Simulation summary

At the r²SCAN ΔSCF on r²SCAN+rVV10 geometries level, a surface Ta atom (bonded to H and 10 Ta; level with the adsorbate-free surface's top heavy atom; one of 3 alike) beside reacted GeH4 (split into GeH (on Ta) and 3 × H (on Ta)) on bare Ta(110) (coverage 0.81 per nm²) (remark: its lab check passed, but had no case like this; other products may be lower) shows an E_B(Ta 4f7/2) (E_F = 0, calibrated to one experimental line) of 21.87 eV, a tantalum 4f7/2 core-electron binding energy shift (ΔCEBE) from the same level in the substrate of 0.31 eV, an initial-state component of the Ta 4f7/2 binding energy shift with respect to the substrate line of 0.40 eV and a final-state term of ΔE_B(Ta 4f7/2) relative to the substrate peak of -0.09 eV. At the PBEsol ΔSCF on r²SCAN+rVV10 geometries level, a surface Ta atom (bonded to 5 N, and to F of the adsorbate; 0.6 Å below the adsorbate-free surface's top heavy atom; one of 2 alike) beside intact adsorbed BF3 on bare cubic TaN(100), distorted (coverage 0.65 per nm²) (remark: its lab check passed, but had no case like this; the thin slab distorts; the surface is metastable, as it has a lower form; the slab is probably too thin, so it may be 0.4 eV off; its calibration, in a metal, may not carry over) shows an E_B(Ta 4f7/2) (E_F = 0, calibrated to one experimental line) of 23.80 eV.